Computed values

| formula | system | functional | remark | result |
|---|---|---|---|---|
| bare cubic TaN(100), distorted | surface Ta atom (bonded to 5 N, and to O of the adsorbate; 0.4 Å below the adsorbate-free surface's top heavy atom) beside intact adsorbed acetone, coverage 0.65 per nm² | PBEsol ΔSCF on r2SCAN+rVV10 geometries | its lab check passed, but had no case like this; the thin slab distorts; the surface is metastable, as it has a lower form; the slab is probably too thin, so it may be 0.4 eV off; its calibration, in a metal, may not carry over | core-level Ta 4f7/2 binding energy (from the Fermi level, calibrated to one measured line) 23.98 eV |
| bare Ta(110) | surface Ta atom (bonded to 10 Ta, and to Ta of the adsorbate; 0.3 Å below the adsorbate-free surface's top heavy atom) beside the adsorbed product of the step TaCl5 → TaCl4* + Cl*, coverage 0.81 per nm² | RPBE ΔSCF on r2SCAN+rVV10 geometries | its lab check passed, but had no case like this; the product may have lower forms | core-level Ta 4f7/2 binding energy (from the Fermi level, calibrated to one measured line) 21.34 eV; core-level Ta 4f7/2 binding-energy shift (relative to the substrate's own line) -0.22 eV |